According to r²SCAN, an O vacancy (charge +1; the missing O was bonded to 3 In and 1 Ga; nearest metals In at 2.4 Å, In at 2.4 Å, In at 2.6 Å, Ga at 2.9 Å and Zn at 3.1 Å) in amorphous In-Ga-Zn-O (In:Ga:Zn = 1:2:1) (remark: not checked against measurements; a learned potential made the glass; it may ionize in a larger cell; this form is never the stable one in HSE06) has a standard deviation of the whole ESR pattern from In, Ga and H hyperfine splittings of 541.8 mT, a standard deviation of the whole ESR pattern from In, Ga and H hyperfine splittings (without the nucleus that adds most) of 66.2 mT and a participation ratio of the spin (as a share of a cell of about 170 atoms) of 0.047.
At the GGA-PBEsol level, Re at a substitutional site (Re_{Cu}) in fcc copper (remark: this method missed its lab check) shows a change in formation energy at a hydrostatic volume change of -1.5% of 73 meV, a change in formation energy at a hydrostatic volume change of +1.5% of -66 meV, a change in formation energy at -2% biaxial strain in the (111) plane of 121 meV, a change in formation energy at +2% biaxial strain in the (111) plane of -112 meV, a change in formation energy at -1% strain under uniaxial stress along [100] of 4 meV and a change in formation energy at +1% strain under uniaxial stress along [100] of -11 meV.
According to GGA-PBEsol, polar orthorhombic (Pca21) Hf0.5Zr0.5O2 with Sc on 6.25% of the cation sites, compensating vacancies on 1.56% of the O sites and uncompensated vacancies on 3.12% of the O sites (stress-free, one quasi-random Hf15Zr15Sc2O61 cell) (remark: not checked against measurements) has a lattice constant a of 5.232 Å, a lattice constant b of 5.030 Å and a lattice constant c of 5.051 Å.
At the GGA-PBEsol level, the band of the antisymmetric deformation of CH3 bonded to N (mixed with the umbrella of CH3 bonded to N; the higher in wavenumber of 2 such; 15 modes per cell) at the reacting site after the step Hf(NMe2)4 → Hf(NMe2)3* + NMe2* on bare Ru(0001) (1.0 nm² cell) (remark: such values missed their lab check in r2SCAN+rVV10; the product may have lower forms) shows a harmonic wavenumber (intensity-weighted mean) of 1408 cm-1.
At the DD-PBE0 on r²SCAN+rVV10 geometries level, perovskite SrTiO3 with 1 Zr for Ti in 8 formula units (stress-free, space group R3) (remark: not checked against measurements) shows a calculated band gap of 3.81 eV.
According to PBE0-D3(BJ)//ωB97X-D3(BJ), the gas-phase reaction Zr(N(CH3)2)4 + SiH(NH2)3 → ZrH(N(CH3)2)3 + Si(NH2)3(N(CH3)2) (second reactant: a molecular model of a hydride on nitride; surface modeled: silicon nitride) (remark: not checked against measurements; the saddle lies below the separated products; another of the model's groups binds in the highest saddle, which may lie too low) has an activation enthalpy at 298 K (from separated reactants, singlet path) of -40.8 kJ/mol.
According to HSE, Fe on Mg's site in MgO [Fm-3m] (in its lowest form at each charge) (remark: the supercell may bias an open shell's anisotropy; not checked against measurements) has an isotropic principal value of the elastic dipole (positive if it expands the crystal) (charge -1, Fermi level at the valence band top) of 5.2 eV.
According to LAK on r²SCAN geometries, an O atom (bonded to 2 In and 2 Ga; 2.55 Å from the defect) at an O vacancy holding one H (charge -1; as H on metal; the missing O was bonded to 1 In and 3 Ga; nearest metals Ga at 1.5 Å, Ga at 2.1 Å, Ga at 2.1 Å, In at 2.3 Å and In at 3.5 Å) in amorphous indium-gallium oxide (1:5 In:Ga) (remark: such values missed their lab check; a learned potential made the glass; metals trap two of the electrons, and in HSE06 such forms are almost never as stable as charge +1) has a quadrupole coupling C_Q of ¹⁷O of -2.28 MHz.
According to ωB97M-V//ωB97X-D3(BJ), dissociative ionization of gaseous BH2(OH2) by electron impact to give BH2 + H2O⁺ + 2 e⁻ (remark: not checked against measurements; the neutral has a lower form) has a thermochemical threshold energy at 0 K of 13.05 eV.
According to r²SCAN, the 12 Ga atoms in amorphous In-Ga-Zn-O (In:Ga:Zn = 1:1:4) (pristine structure from quench run 4) (remark: not checked against measurements; a learned potential made the glass) has a mean initial-state Ga 1s binding-energy shift (of the 12 bonded to 4 O, relative to the mean of all) of 0.00 eV.
According to DD-r²SCAN, N at an interstitial site (N_{i}) in quartz (silicon(IV) oxide) [P3221] (net spin moment: 1 μB for charge -2, 0 μB for charge -3, metastable defect configuration for charge -2) (remark: one charge is never the lowest (negative U); an unsure charge correction; such values missed their lab check) has a vertical emission energy if radiative (electron capture at charge -2) of 0.53 eV, a vertical photoionization energy (electron release from charge -3) of 5.23 eV, a vertical emission energy if radiative (hole capture at charge -3) of 5.35 eV and a vertical photoionization energy (hole release from charge -2) of 10.05 eV.
According to scalar-relativistic MP2, a pair of neutral H and Ta atoms in vacuum (for the lowest-energy unrestricted determinant found) (remark: unlike r2SCAN's) has a net number of unpaired spins (0.35 Å apart) of 4, a net number of unpaired spins (0.4 Å apart) of 4, a net number of unpaired spins (0.9 Å apart) of 2, a net number of unpaired spins (1 Å apart) of 2, a net number of unpaired spins (1.1 Å apart) of 2 and a net number of unpaired spins (1.2 Å apart) of 2.
According to CCSD(T)//PBE0-D3(BJ), the gas-phase reaction Rh(iPr-amd)(C2H4)2 + NH3 → Rh(NH2)(C2H4)2 + HiPr-amd (iPr-amd: N,N'-diisopropylacetamidinato) (remark: not checked against measurements; the saddle lies below the separated products; the barrier from the reactants' complex may be much higher) has an activation enthalpy at 298 K (one step, from separated reactants) of 10.5 kJ/mol.
At the PBEsol ΔSCF on HSE06 geometries level, a Si atom (bonded to 4 O at 1.58 to 1.69 Å; 2.9 Å into the amorphous Al2SiO5 from the interface at the N face (000-1) of GaN) in a stack of GaN(0001)–Al2SiO5 interface structure (remark: atoms' shifts narrowly missed their lab check; one small model of the interface; the frozen core made Si's shifts 12% too large in test molecules) shows a core-level Si 2p binding-energy shift (relative to the mean line inside the amorphous Al2SiO5) of 0.36 eV, an initial-state part of the Si 2p shift (relative to the mean line inside the amorphous Al2SiO5) of 0.48 eV and a final-state (screening) part of the Si 2p shift (relative to the mean line inside the amorphous Al2SiO5) of -0.12 eV.
According to HSE06 on r²SCAN geometries, an O atom (bonded to 4 Zn; to 5 Zn without the defect; 3.62 Å from the defect) at an O vacancy (charge +2; the missing O was bonded to 1 In, 2 Ga and 1 Zn; nearest metals In at 2.4 Å, Ga at 2.5 Å, Zn at 2.5 Å, Ga at 2.7 Å and Ga at 3.3 Å) in amorphous InGaZnO4 of low density (5.53 g/cm³) (remark: such values missed their lab check; a learned potential made the glass) has a quadrupole coupling C_Q of ¹⁷O of 1.74 MHz.
According to ωB97M-V//ωB97X-D3(BJ), gaseous CoH (name: cobalt monohydride) (remark: not checked against measurements; a ground state's spin is unsure) has an adiabatic electron affinity of 0.50 eV and an anion vertical detachment energy of 0.58 eV.
According to RPBE, a single adsorbed nickel atom on a pseudomorphic nickel double layer supported on Co(0001) (remark: the added element's arrangement is assumed) has a distance to the nearest Ni atom (at the easiest hop's saddle) of 2.26 Å, a height above the clean surface's outermost atom (at the easiest hop's saddle) of 1.77 Å, a Bader charge (at the easiest hop's saddle) of 0.07 e and a magnitude of its Hirshfeld spin moment (at the easiest hop's saddle) of 0.93 μB.
At the r²SCAN-D4//PBE0-D3(BJ) level, the gas-phase reaction SiCpF3 → SiCpF2 + F shows a bond dissociation enthalpy at 298 K of 660.1 kJ/mol.
At the r²SCAN-D4/SMD//B3LYP-D4 level, the aqueous cleavage of the Si-Si bond of Si(OSiH3)3-SiH3 (a cluster model of silicon under its native oxide) by HF2⁻ (3 further explicit waters, etchant at 1 mol/L, associative path) (remark: this method missed its lab check) shows a Gibbs energy of the reactant complex relative to the separated reactants (25 °C) of 32.3 kJ/mol, a Gibbs energy of the first transition state relative to the separated reactants (Si-F forms, 25 °C) of 44.0 kJ/mol, a Gibbs energy of the first intermediate relative to the separated reactants (adduct, 25 °C) of 33.1 kJ/mol, a Gibbs energy of the second transition state relative to the separated reactants (Si-Si breaks, 25 °C) of 76.6 kJ/mol, a Gibbs energy of the second intermediate relative to the separated reactants (with the bond broken and a new group on the center, 25 °C) of 48.9 kJ/mol and a Gibbs energy of the third transition state relative to the separated reactants (2 H transfers, 25 °C) of 47.2 kJ/mol.
At the HSE06-D3(BJ) on r²SCAN+rVV10 geometries level, one F atom on free-standing monolayer 1H-MoS2 with O in place of one S of the upper face (where it lands from above) shows a net spin moment of 1 μB and a calculated gap between the filled and empty levels at Γ (in a periodic sheet of 81 atoms) of 1.42 eV.
According to rev-vdW-DF2, an adlayer of Cp on Mo/N-terminated β-Mo2N(001) (simulation cell of 1.08 nm² in the surface plane) has a work function (3.7 per nm²) of 3.78 eV, a mean Bader charge per adsorbate (3.7 per nm²) of -0.66 e, a work function (4.6 per nm²) of 4.05 eV and a mean Bader charge per adsorbate (4.6 per nm²) of -0.55 e.
At the CCSD(T)//PBE0-D3(BJ) level, the gas-phase reaction PdCp(allyl) + NH3 → Pd(allyl)(NH2) + CpH (remark: not checked against measurements) shows a reaction enthalpy at 298 K of 136.0 kJ/mol.
At the r²SCAN+rVV10 level, benzotriazole adsorbed on bare CoSi2(111), ending in a Si-Co-Si trilayer (0.91 intact molecules per nm²) shows a deformation energy of the surface of 0.39 eV, a deformation energy of the adsorbate of 0.11 eV, an interaction energy of the deformed adsorbate and surface of -2.03 eV and a nonlocal dispersion term of the adsorption energy of -0.42 eV.
According to PBE0-D3(BJ)/SMD//B3LYP-D4, the cleavage of the Ge–O bond by aqueous F⁻ in the GeF3-OGe(OH)3 cluster model of GeO2 (with 3 extra explicit water molecules and 1 M etchant, via an associative route) (remark: this method missed its lab check) has a Gibbs energy of the reactant complex relative to the separated reactants (25 °C) of 9.4 kJ/mol, a Gibbs energy of the first intermediate relative to the separated reactants (adduct, 25 °C) of -63.3 kJ/mol, a Gibbs energy of the second transition state relative to the separated reactants (Ge-O forms, 25 °C) of -48.6 kJ/mol, a Gibbs energy of the second intermediate relative to the separated reactants (adduct, 25 °C) of -78.7 kJ/mol, a Gibbs energy of the third transition state relative to the separated reactants (3 H transfers, 25 °C) of -48.0 kJ/mol and a Gibbs energy of the third intermediate relative to the separated reactants (adduct, 25 °C) of -63.4 kJ/mol.